Computed values

Calculations on Hf16C5N3 (R-3m) with r²SCAN yield a shear modulus of 55 GPa and a Young's modulus of 149 GPa.

With r²SCAN, we obtain for ErPt5Si (P4/mmm) a shear modulus of 81 GPa and a Young's modulus of 216 GPa.

With r²SCAN+rVV10, we obtain for Mg4Mo2O9 (P-3c1) a shear modulus of 81 GPa and a Young's modulus of 209 GPa.

Calculations on Sc5Ti3N8 (R-3m) with r²SCAN yield a shear modulus of 189 GPa and a Young's modulus of 450 GPa.

With r²SCAN, we obtain for AgCdInS3 (P21) a shear modulus of 16 GPa and a Young's modulus of 43 GPa.

Calculations on Ca2RhCu3 (R-3m) with r²SCAN yield a shear modulus of 37 GPa and a Young's modulus of 98 GPa.

Calculations on ScHf4N5 (I4/m) with r²SCAN yield a shear modulus of 179 GPa and a Young's modulus of 439 GPa.

With r²SCAN, we obtain for Fe3GeTe2 (P63/mmc) a shear modulus of 17 GPa and a Young's modulus of 44 GPa.

Calculations on Hf2Rh3In2 (R3m) with r²SCAN yield a shear modulus of 58 GPa and a Young's modulus of 154 GPa.

With r²SCAN+rVV10, we obtain for chalcopyrite MgSiP2 a shear modulus of 37 GPa and a Young's modulus of 96 GPa.

With r²SCAN, we obtain for KAuCd3 (Cmcm) a shear modulus of 7 GPa and a Young's modulus of 20 GPa.

Calculations on ErCu4P2 (P42/mnm) with r²SCAN yield a shear modulus of 62 GPa and a Young's modulus of 160 GPa.

Calculations on Sb4As2Se3 (C2/m) with r²SCAN+rVV10 yield a shear modulus of 21 GPa and a Young's modulus of 53 GPa.

Calculations on Ba3Cr2O8 (R-3m) with r²SCAN yield a shear modulus of 35 GPa and a Young's modulus of 91 GPa.

Calculations on YCuTe2 (P2/m) with r²SCAN yield a shear modulus of 22 GPa and a Young's modulus of 57 GPa.

With r²SCAN+rVV10, we obtain for Ag7Sn (Fm-3m) a shear modulus of 31 GPa and a Young's modulus of 84 GPa.